We ran DFT (r2SCAN) on monoclinic HfO$_{2}$ (space group P2$_{1}$/c, no. 14) (remark: doubtful: it includes the strain energy of another functional's geometry) and found that its relative energy (fluorite-type polymorph taken as zero) is -84.11 meV atom⁻¹.